Simulation summary

HgAg₂Br₄ [Fd-3m], ion: Ag, by: vacancy, directions: 3; r2SCAN+rVV10 (on a learned potential's structures, which DFT didn't relax again where its forces were small, with any size correction from that potential's own relaxations); Em (Ag vacancy, 3D): 0.18 eV